First-principles data

Task: estimate the DD-PBE0 on HSE06 geometries result for the (Al_Zr + Cl_O) complex in monoclinic ZrO2 (P2_1/c) (charge -1, spin 1/2, on the O site with 3 Zr at a mean 2.09 Å, about C1 symmetry, nucleus: Zr with 6 O at 2.11 to 2.29 Å and 1 Cl at 2.52 Å, with the most spin) (remark: hardly checked against measurements for such a metal; the orbital term is left out, and may be large; the isotropic part lacks core polarization).
Answer: axial hyperfine parameter b of ⁹¹Zr (defined by A∥ = a + 2b) -10.9 MHz

Q: What does PBEsol on HSE06 geometries give for Co_Hf in ordered Hf0.5Zr0.5O2 (Pc) (polar orthorhombic phase, Hf and Zr in alternate (001) planes, charge -1, spin 2, about C1 symmetry, nucleus: Zr with 7 O at 2.00 to 2.29 Å, 3.54 Å from the atom with the most spin) (remark: hardly checked against measurements for such a metal; the isotropic part lacks core polarization)?
A: The axial hyperfine parameter b of ⁹¹Zr (defined by A∥ = a + 2b) is -0.55 MHz.